Computed values

a-GaZnO (Ga:Zn = 2:1), O atom (bonded to 2 Ga and 2 Zn at 1.89 to 2.25 Å), quenched structure 6, no defects by LAK on r2SCAN geometries (remark: such values missed their lab check; a learned potential made the glass) => NQCC C_Q for ¹⁷O 2.62 MHz
a-GaZnO (Ga:Zn = 1:1), O atom (bonded to 1 Ga and 3 Zn; 2.82 Å from the defect) at an O vacancy holding one H (charge +1; as H on metal; the missing O was bonded to 2 Ga and 1 Zn; nearest metals Ga at 1.5 Å, Ga at 2.1 Å, Zn at 2.3 Å, Ga at 3.3 Å and Ga at 3.4 Å) by HSE06 on r2SCAN geometries (remark: such values missed their lab check; a learned potential made the glass) => NQCC C_Q for ¹⁷O -3.70 MHz
amorphous Ga-Zn oxide (Ga:Zn = 1:2), O atom (bonded to 2 Ga and 1 Zn; 3.41 Å from the defect) at interstitial H (charge +1; as a hydroxyl; nearest metals Zn at 2.4 Å, Ga at 2.4 Å, Zn at 2.5 Å, Zn at 2.7 Å and Ga at 2.9 Å) by HSE06 on r2SCAN geometries (remark: such values missed their lab check; a learned potential made the glass) => NQCC C_Q for ¹⁷O 5.80 MHz
amorphous In-Ga oxide (In:Ga = 1:2), O atom (bonded to 3 Ga at 1.87 to 2.09 Å), defect-free, quenched sample 4 by r2SCAN with semicore states (remark: such values missed their lab check; a learned potential made the glass) => NQCC C_Q for ¹⁷O 3.66 MHz